Calculated properties

Q: What does r2SCAN on r2SCAN+rVV10 geometries give for a surface Zn atom (bonded to 4 O; 2.5 Å below the adsorbate-free surface's top heavy atom) beside intact adsorbed InCl3 on amorphous InGaZnO4 with 6.9 OH per nm² (coverage 0.86 per nm²) (remark: one small patch, and a learned potential made the glass; the surface is metastable, as it has a lower form; partly dissociated, with a bond stretched by over 18%; a bond of the surface opens)?
A: The Zn Bader charge (ground state) is 1.31 e and the atoms-in-molecules (AIM) charge on Zn with the core vacancy present and its charge counted is 1.90 e.

Q: What does r2SCAN give for an extra Zn atom in amorphous Al3O3N (charge 0, mean over cells' lowest sites) (remark: a learned potential made the glass)?
A: The QB(Zn) is -0.01 e and the net spin magnetization is 0 Bohr magnetons.

Task: estimate the r2SCAN+rVV10 result for an isolated Zn atom on unsupported graphene with a 21.8° tilt GB made up of five- and seven-membered rings (in its adsorbed configuration).
Answer: QB(Zn) 0.02 e, Hirshfeld moment on Zn 0.00 Bohr magnetons, net spin magnetization 0 Bohr magnetons and d_min(Zn–C) 3.41 Å

Q: What does r2SCAN on r2SCAN+rVV10 geometries give for a surface Zn atom (bonded to 3 O, and to O of the adsorbate; 1.3 Å below the adsorbate-free surface's top heavy atom; Zn-O 1.96 to 2.00 Å, Zn-adsorbate O 1.93 Å) beside intact adsorbed acetic acid on ZnO(0001) (wurtzite, hydroxylated, 5.6 bridging OH/nm²) (adsorbate coverage of 0.92 per nm²) (remark: the slab has an unscreened polarization field; at best metastable, as a reacted form is lower; a bond of the surface opens)?
A: The Zn Bader charge (ground state) is 1.29 e and the atoms-in-molecules (AIM) charge on Zn with the core vacancy present and its charge counted is 1.88 e.

Task: estimate the r2SCAN+rVV10 result for Zn adatom on free-standing O-doped 1H-MoS2 monolayer (one upper-face S replaced by O) (adsorption from the upper side, relaxed).
Answer: QB(Zn) 0.23 e, Hirshfeld moment on Zn 0.00 Bohr magnetons, net spin magnetization 0 Bohr magnetons and d_min(Zn–O) 2.28 Å

Task: estimate the r2SCAN result for an extra Zn atom in fluorosilicate glass (SiOF) with 7% F (0 charge state, average over supercells) (remark: the glass is a bond-switching model).
Answer: Bader atomic charge of Zn at the migration starting point 0.10 e, total magnetic moment in the initial state of migration 0 Bohr magnetons, nearest-neighbour distance of Zn in the initial state of migration 3.13 Å and E_strain(IS) of the amorphous host, migration 0.01 eV

Task: estimate the r2SCAN result for Zn migration by the interstitial mechanism in TiAlN2 (I41/amd) (an ordered alloy).
Answer: QB(Zn, TS) from Bader charge analysis 0.72 e, magnetic moment of Zn at the transition state 0.0 Bohr magnetons, V_rel (saddle point) 20.2 Å^3, nearest zinc-nitrogen distance at the transition state 1.82 Å, nearest zinc-aluminum distance at the transition state 2.02 Å and nearest zinc-titanium distance at the transition state 2.20 Å

Q: What does r2SCAN give for the point defect Zn(Si) in TaSi2 (P6_222, No. 180)?
A: The net Bader charge of zinc is -0.10 e, the local magnetic moment on Zn is 0.0 Bohr magnetons, the V_rel is 2.5 Å^3, the d_min(Zn-Si) is 2.54 Å and the d_min(Zn-Ta) is 2.66 Å.